{"compound": "BaEu2PdO5", "space_group": "P4/mbm", "method": "r2SCAN", "electrons per atom (filled shells, Pd 4d)": 8.5, "band centre from the valence band top (filled shells, Pd 4d) [eV]": -2.58, "electrons per atom (filled shells, O 2p)": 4.9, "band centre from the valence band top (filled shells, O 2p) [eV]": -2.62}